PBEsol gives YSc3InN5 [Cm] a lattice constant a of 10.78 Å, a lattice constant b of 3.256 Å, a lattice constant c of 7.929 Å, a density of 5.605 g/cm³, a mean distance to the nearest neighbour of 2.244 Å and a β of the conventional cell of 119.5 °.
PBEsol gives trigonal Li2ZrF6 (+1% isotropic strain within the (0001) plane) a lattice constant a of 5.023 Å, a lattice constant c of 4.603 Å, a density of 3.618 g/cm³, a mean distance to the nearest neighbour of 2.022 Å and a strain normal to the (0001) plane of -0.733 %. In experiments on unstrained Li2ZrF6 (P-31m), a = 4.98, c = 4.66 Å.
PBE gives Fe1 Ni1 P1 [#6] (+1% isotropic strain within the (010) plane) a lattice constant a of 5.858 Å, a lattice constant b of 3.351 Å, a lattice constant c of 5.889 Å, a density of 7.223 g/cm³, a mean distance to the nearest neighbour of 2.245 Å and a shortest distance from Fe to its first shell of neighbours of 2.168 Å.
r²SCAN predicts that LiZr2S4 [C2/m] has a lattice constant a of 14.04 Å, a lattice constant b of 3.623 Å, a lattice constant c of 6.288 Å, a density of 3.675 g/cm³, a mean distance to the nearest neighbour of 2.573 Å and a β of the conventional cell of 116.2 °.
PBEsol gives Ge1 Ni3 Pt1 Si3 [#6] (+2% isotropic strain within the (001) plane) a lattice constant a of 5.373 Å, a lattice constant b of 3.491 Å, a lattice constant c of 5.630 Å, a density of 8.302 g/cm³, a mean distance to the nearest neighbour of 2.331 Å and a shortest distance from Ni to its first shell of neighbours of 2.253 Å.
PBEsol gives Co2 Ni2 Pd1 [#166] (under 20 GPa pressure) a lattice constant a of 2.479 Å, a lattice constant c of 29.89 Å, a density of 10.70 g/cm³, a mean distance to the nearest neighbour of 2.390 Å, a shortest distance from Ni to its first shell of neighbours of 2.368 Å and a longest distance from Ni to its first shell of neighbours of 2.479 Å.
r²SCAN predicts that As1 Nb2 O10 Ta1 [#6] ([010] axis strained uniaxially by -2%) has a lattice constant a of 3.920 Å, a lattice constant b of 3.691 Å, a lattice constant c of 12.75 Å, a density of 5.414 g/cm³, a mean distance to the nearest neighbour of 1.823 Å and a shortest distance from As to its first shell of neighbours of 1.656 Å.
PBE+D3(BJ) gives Pt1 S2 Se2 Zr1 [#12] (+0.5% isotropic strain within the (100) plane) a lattice constant a of 12.22 Å, a lattice constant b of 3.700 Å, a lattice constant c of 5.974 Å, a density of 6.691 g/cm³, a mean distance to the nearest neighbour of 2.494 Å and a shortest distance from Se to its first shell of neighbours of 2.559 Å.
PBE predicts that NbW3CrN5 [P3m1] (-1.5% biaxial strain in the (0001) plane) has a lattice constant a of 2.829 Å, a lattice constant c of 14.26 Å, a density of 12.87 g/cm³, a mean distance to the nearest neighbour of 2.147 Å, a shortest distance from W to its first shell of neighbours of 2.146 Å and a longest distance from W to its first shell of neighbours of 2.223 Å.
PBE predicts that Co1 Ni1 Ru1 Si6 [#44] has a lattice constant a of 3.823 Å, a lattice constant b of 5.575 Å, a lattice constant c of 11.59 Å, a density of 5.205 g/cm³ and a mean distance to the nearest neighbour of 2.339 Å.
rev-vdW-DF2 gives O1 Zn1 [#123] (-1% isotropic strain within the (001) plane) a lattice constant a of 2.812 Å, a density of 4.793 g/cm³, a mean distance to the nearest neighbour of 1.989 Å, a shortest distance from O to its first shell of neighbours of 1.989 Å and a longest distance from O to its first shell of neighbours of 1.989 Å. As measured, unstrained O1 Zn1 (zincite, P63mc) has a density of 5.675 g/cm³ (298 K, theoretical, from X-ray diffraction).
PBE gives Nb1 O8 Ta1 V2 [#44] ([010] axis strained uniaxially by -2.4%) a lattice constant a of 6.677 Å, a lattice constant b of 6.530 Å, a lattice constant c of 6.069 Å, a density of 6.322 g/cm³, a mean distance to the nearest neighbour of 1.965 Å and a shortest distance from V to its first shell of neighbours of 1.937 Å.